Simulation summary

a-InGaZnO4 at a low density of 5.24 g/cm³, Zn atom (with a share of the trapped electrons; neighbours O at 2.03, 2.13 and 2.15 Å; nearest metal Ga at 2.51 Å; 1.64 Å from the defect) at an O vacancy holding one H (charge -1; as H on metal; the missing O was bonded to 1 Ga and 2 Zn; nearest metals Zn at 1.6 Å, Ga at 1.7 Å, Zn at 2.1 Å, Zn at 2.8 Å and Zn at 3.7 Å) by LAK ΔSCF on r2SCAN geometries (remark: not checked against measurements; a learned potential made the glass; it may ionize in a larger cell; metals trap two of the electrons, and in HSE06 such forms are almost never as stable as charge +1; without the cell's charged background, about 0.2 eV higher per unit of positive charge) -> ΔE_B(Zn 2p) with respect to the pristine-film Zn average -0.06 eV